Simulation summary

reaction Ru(EtCp)(dmpd)* + O* → Ru(EtCp)* + CH3C(CH2)CHC(CH3)CH2O* on Ru(0001), dmpd: 2,4-dimethylpentadienyl / RPBE//rev-vdW-DF2 (remark: an adsorbed state has a lower form, perhaps behind a barrier; the path may rise further; a lower path, on which other bonds change too, may exist; only an estimate, as no saddle converged) / activation barrier from the separately adsorbed reactants: 1.51 eV
elementary step MoO(CH3)Cl3* + H* → MoOCl3* + CH4* on Mo(111) / r2SCAN+rVV10//rev-vdW-DF2 (remark: the same calculation in rev-vdW-DF2 missed its lab check; only an estimate, as no saddle converged; a reactant or product has no intact minimum; further bonds break past the saddle) / activation barrier from the separately adsorbed reactants: 0.33 eV
the reaction CCHCHCHCHC* + O* → CCHCHCHCC* + OH* on Ir(111) / rev-vdW-DF2 (remark: this method missed its lab check) / activation barrier from the separately adsorbed reactants: 1.81 eV